DFT results

crystal; space group; system; theory; remark; result; experiment
CuAu-ordered Ga₀.₅In₀.₅P; -; +2.4% biaxial strain parallel to (001); GGA-PBEsol; doubtful; static dielectric constant 14.7; -
orthorhombic C₂N₃Nb₂Ti₃; Imm2, No. 44; -0.75% biaxial strain parallel to (001); LDA; -; density of states within about 0.2 eV of the Fermi level 0.409 states/eV per atom; -
orthorhombic ordered Ta₅Ge₁.₅Si₁.₅; Fmm2, No. 42; uniaxial [001] strain of +3%; PET-OMat-S (machine-learned potential); -; volume 16.7 Å³/atom; -
rhombohedral SiTiV; R3m, No. 160; at 3 gigapascals; rev-vdW-DF2; -; density of states within about 0.4 eV of the Fermi level 0.935 states/eV per atom; -
CuMgSe2; R3m; -; GGA-PBEsol; -; formation energy -0.57 eV/atom; -
trigonal ordered ZnS₀.₂₅Se₀.₅Te₀.₂₅; P3m1, No. 156; -; HSE06@PBE; -; theoretical band gap 1.22 eV; -
orthorhombic ordered Hf₀.₂₅Zr₀.₂₅Ti₀.₅N; Pmmm, No. 47; +1.6% biaxial strain parallel to (010); MACE-MPA-0 (machine-learned potential); without LO-TO splitting; highest zone-center phonon 533 cm-1; -
orthorhombic B₂K₃NbO₁₂Ta₂; Amm2, No. 38; -; PBE0; -; theoretical band gap 4.55 eV; -
monoclinic ordered Ga₀.₅Al₀.₅P; Cm, No. 8; -; revPBE+D3; doubtful: it includes the strain energy of another functional's geometry; formation energy -0.56 eV/atom; -
orthorhombic AlO₅Sr₂V; Ima2, No. 46; -; PBE+U; -; magnetic moment 0.00 μB/atom; -
trigonal ordered ZnSe₀.₇₅Te₀.₂₅; P3m1, No. 156; -; SevenNet-0+D3(BJ) (machine-learned potential); -; volume 24.1 Å³/atom; -
trigonal AuCl₆Cs₂Mn; P3̄m1, No. 164; -; GGA-PBE; -; formation energy -1.24 eV/atom; -
Al₂H₈Mg; -; 2D sheet; LAK; -; electron effective mass 0.54 m_e; -
tetragonal BiO₆Sr₂Ta; I4/m, No. 87; -; TPSS; doubtful: it includes the strain energy of another functional's geometry; formation energy -2.57 eV/atom; -
orthorhombic CoHf₂Ni₃Si₄; C222, No. 21; +1.5% biaxial strain parallel to (001); GGA-PBE; -; volume 13.8 Å³/atom; -
CaCl2; Fm-3m; +1% biaxial strain in the (001) plane; GW (G0W0 from PBE); -; theoretical band gap 7.74 eV; unstrained CaCl2 (Pnnm): band gap = 10.5 eV (single crystal, XPS and quantum yield)
Sb4STe5; Pm; -1.5% uniaxial strain along [001]; PBE+D3(BJ); -; volume 30.1 Å³/atom; -
Y2O2Se; P-3m1; +2% uniaxial strain along [0001], other dimensions held; GGA-PBE; -; "lowest optical phonon at the zone centre (negative if imaginary) 125.4 cm⁻¹; mean electronic relative permittivity 5.553"; -
hexagonal As₇Co₁₂Li₂; P6̄, No. 174; -; GGA-PBE; -; largest spin moment on one atom 0.410 μB; -
W2MoGeSi5; I4mm; -; rSCAN; -; volume 13.7 Å³/atom; -
rhombohedral Ca₆MgTl; R3̄m, No. 166; -1.5% biaxial strain parallel to (0001); rev-vdW-DF2; -; density of states within about 0.2 eV of the Fermi level 0.790 states/eV per atom; -
MgZnSe2; P3m1; -; PET-OMat-S (machine-learned potential); -; lowest optical phonon at the zone centre (negative if imaginary) 53.23 cm⁻¹; -
FeSe₄Ta; -; 2D sheet; vdW-DF; -; density of states within about 0.2 eV of the Fermi level 0.284 states/eV per atom; -
rock-salt AsY; -; -; CHGNet 0.3.0 (machine-learned potential); -; bulk modulus 66 GPa; -